Crystal	Symmetry	System	Method	Average volume per atom [Å3/atom]
CuAgIn2Te4	Pm, no. 6	(2+2) SL	hybrid DFT (HSE06)	32.6
Pt6SnPb	Fm-3m, no. 225	(1+1) SL	PET-OMat-S (machine-learned potential)	17.1